Computed values

| compound | case | theory | remark | result |
|---|---|---|---|---|
| Cl_ad on the (10-10) face of Ru | most favorable site, 1.4 Cl atoms nm⁻² | BEEF-vdW on rescaled rev-vdW-DF2 geometries | the same calculation in rev-vdW-DF2 missed its lab check on pure metals | Cl adsorption energy, reference gaseous HCl minus one-half H2, negative = exothermic -1.53 eV |
| clean GaSb(110) | reaction GaCl(g) → GaCl* (adsorption of a growth species), 1.58 nm² cell | ωB97M-V//r²SCAN+rVV10 | not checked against measurements | adsorption energy E(surface + adsorbate) − E(surface) − E(free adsorbate) -1.07 eV |